DFT results

## ZrNbMo4S12 [#8]
optB88-vdW results
atomic volume: 19.1 Å^3/atom

## HfWO5 [#6]
PBE results
atomic volume: 14.0 Å^3/atom